Computed values

the second transition state in the aqueous cleavage of the Ge-O bond of Ge(OH)3-OSiH3 (a cluster model of SiGe's oxide) by HF, 3 further explicit waters, etchant at 1 mol/L, associative path; at this point: H transfer by ωB97M-V/SMD//B3LYP-D4 → Ge-O Wiberg bond order (bond to the leaving group) 0.45, intrinsic atomic orbital charge on the central Ge 1.77 e, intrinsic atomic orbital charge on the leaving O -0.89 e
fourth intermediate in the aqueous cleavage of the Ge-O bond of Ge(OH)F2-OGe(OH)3 (a cluster model of GeO2) by water, 3 further explicit waters, in pure water, associative path; at this point: adduct by ωB97M-V/SMD//B3LYP-D4 → Ge-O Wiberg bond order (bond to the leaving group) 0.32, intrinsic atomic orbital charge on the central Ge 1.78 e, intrinsic atomic orbital charge on the leaving O -0.78 e
first intermediate in the aqueous cleavage of the Ge-O bond of GeF3-OGe(OH)3 (a cluster model of GeO2) by F⁻, 3 further explicit waters, etchant at 1 mol/L, associative path; at this point: adduct by ωB97M-V/SMD//B3LYP-D4 → Ge-O Wiberg bond order (bond to the leaving group) 0.75, intrinsic atomic orbital charge on the central Ge 1.91 e, intrinsic atomic orbital charge on the leaving O -0.94 e
the second intermediate in the aqueous cleavage of the Ge-O bond of GeCl2(OH)-OGeH3 (a cluster model of GeO2) by OH⁻, 3 further explicit waters, etchant at 1 mol/L, associative path; at this point: adduct by ωB97M-V/SMD//B3LYP-D4 → Ge-O Wiberg bond order (bond to the leaving group) 0.64, intrinsic atomic orbital charge on the central Ge 1.46 e, intrinsic atomic orbital charge on the leaving O -0.92 e